Calculations on the Sn–Ca complex (Sn_Ga–Ca_Ga) in β-Ga₂O₃ (space group C2/m) (charge 0, on the Ga site with 6 O at 1.94 to 2.07 Å, atom: O with 2 Ga at 1.87 to 2.07 Å, 1 Sn at 2.07 Å and 1 Ca at 2.30 Å, 2.1 Å from the defect) with HSE06 ΔSCF on r2SCAN geometries (remark: such values missed their lab check) yield an O 1s BE shift referenced to the same crystallographic site in the pristine host of 0.02 eV and an O 1s core-level shift with respect to the site-averaged pristine bulk value of 0.12 eV.

With r2SCAN+rVV10, we obtain for polar orthorhombic (Pca21) HfO2 with Al on 12.5% of the cation sites and Mo on 6.25% of the cation sites (stress-free, one quasi-random Hf26Al4Mo2O64 cell, single domain, axis 1 the long one and 3 along the polarization as counted from fluorite) (remark: not checked against measurements) a piezoelectric coefficient e33 of -1.93 C/m2, a piezoelectric coefficient e31 of -3.03 C/m2, a piezoelectric coefficient e32 of -1.95 C/m2, a piezoelectric coefficient e15 of -0.61 C/m2 and a piezoelectric coefficient e24 of 0.54 C/m2.

With DFT-HSE06, we obtain for a Fe atom occupying an Al lattice site (Fe_Al) in Al₇BN₈ (space group Cm) (alloy with ordered site occupancy, 4b crystallographic site with 4 adjacent nitrogen atoms, 1.90 Å away on average) a dNN(Fe–N) at q = +2 of 1.73 Å, an iron displacement from the lattice site in the +2 charge state of 0.11 Å, a dNN(Fe–N) at q = 0 of 1.91 Å, an iron displacement from the lattice site in the 0 charge state of 0.03 Å, a dNN(Fe–N) at q = -1 of 2.00 Å and an iron displacement from the lattice site in the -1 charge state of 0.06 Å.

With rev-vdW-DF2, we obtain for NH₂NH adsorbed on the Mo(321) surface with 2.4 preadsorbed Cp ligands per nm² (surface cell area 1.67 nm²) (remark: this method missed its lab check on clean surfaces; the layer has a lower arrangement that the search missed; the clean surface's cell may differ in width) a change in E_ads with respect to the pristine surface (positive = less strongly bound) of 0.59 eV.

With DFT-HSE06, we obtain for the S–B complex (S_O–B_Si) in alpha-quartz SiO₂ (space group P3₂21) (charge +2, spin 1/2, about C1 symmetry, nucleus: O with 2 Si at 1.59 to 1.63 Å, 3.81 Å from the atom with the most spin) a ¹⁷O A-tensor eigenvalue of smallest magnitude of -2.60 MHz, an intermediate-magnitude principal value of the ¹⁷O hyperfine tensor of -2.68 MHz, a ¹⁷O A-tensor eigenvalue of largest magnitude of -4.88 MHz and a core contribution to the ¹⁷O Fermi contact term of 0.40 MHz.

With RPBE, we obtain for vacancy-assisted diffusion of substitutional F on N sites in rock salt ZrN (space group Fm3̄m) (path: the lowest for long-range travel) (remark: not checked against measurements) an E_mig of 2.27 eV, an activation volume for migration (positive when the barrier increases with pressure) of 6.7 Å3, a lowest slope of migration energy vs. tensile biaxial strain in the (001) plane among hop orientations of -213 meV/%, a highest slope of migration energy vs. tensile biaxial strain in the (001) plane among hop orientations of -103 meV/%, a lower limit over orientations of the slope of hopping barrier versus tensile strain, uniaxial loading along [100] of -106 meV/% and a max. dE_m/dε over orientations (uniaxial stress ∥ [100], tensile ε > 0) of -16 meV/%.

With DFT-r2SCAN, we obtain for scandium-doped wurtzite ZnO (12.5% of the cation sites) with 6.25% compensating cation vacancies (cell relaxed to zero stress, single Zn₃₉Sc₆O₄₈ SQS, all units switched together via the layered hexagonal phase) a c-axis spontaneous polarization, half the polarization change on switching of 68.5 μC/cm2.

With DFT-HSE06, we obtain for the Cu–Sc complex (Cuᵢ–Sc_Hf) in monoclinic HfO₂ (most stable geometry for each charge state) (remark: not checked against measurements) a trace of the relaxation volume tensor for q = +1, EF at the VBM of 5.5 Å3 and a trace of the relaxation volume tensor for q = +1, EF at the CBM of 5.5 Å3.